Simulation summary

When zinc orthotellurate (R3) is calculated with hybrid DFT (HSE06), the theoretical smallest valence-to-conduction band separation at the same k-point is 3.28 eV, the theoretical band gap with SOC is 3.25 eV and the theoretical spin-orbit-corrected direct band-gap energy is 3.28 eV.
When Na2FeOsO6 (C2/m) is calculated with r2SCAN+U, the local magnetic moment on Fe is 3.93 Bohr magnetons and the local magnetic moment on Os is -0.36 Bohr magnetons.
When La3AgSn (C2/m) is calculated with DFT (r2SCAN), the occupation n_5d per La atom is 2.2, the barycentre of the filled part of the La 5d band referenced to the Fermi energy is -1.41 eV, the occupation n_4f per La atom is 0.1, the barycentre of the filled part of the La 4f band referenced to the Fermi energy is -1.09 eV, the occupation n_4d per Ag atom is 9.7 and the barycentre of the filled part of the Ag 4d band referenced to the Fermi energy is -5.09 eV.
We ran DFT (r2SCAN) on Hf2TiC3 (Pnma) and found that its N(E_F) with SOC is 0.12 per eV per atom and its cohesive energy E_c including the spin-orbit interaction is 7.59 eV atom⁻¹.